Computed values

DFT (PBEsol) predicts that HfMo$_{2}$VO$_{8}$ (space group C222, No. 21) (remark: not the ground state; doubtful: the cell isn't fully relaxed) has an atomic volume of 12.4 Å^3/atom.

DFT (PBEsol) predicts that β-Ge3N4 (space group P63/m) has an atomic volume of 12.4 Å^3/atom.

PET-OMat-S (machine-learned potential) predicts that Lu$_{5}$BiSe$_{4}$ (space group Immm, No. 71) has an atomic volume of 24.0 Å^3/atom.

optB88-vdW predicts that Cr$_{2}$S$_{3}$Se (space group P3m1, No. 156) has an atomic volume of 17.3 Å^3/atom.